Compound & Space group & System & Functional & Remark & Equilibrium activation energy of diffusion by Ti vacancies, from its most stable site (Ru-rich) [eV] & Equilibrium activation energy of diffusion by Ti vacancies, from its most stable site (Ti-rich) [eV] \\
\hline
RuTi & Pm$\bar{3}$m & solute Be atoms, rich limits set by the pure elements or spontaneous vacancies, ignoring other compounds & RPBE on r²SCAN geometries & the same calculation in r2SCAN missed its lab check; may not be converged with the cell's size; this route is in doubt & 4.73 & 7.18 \\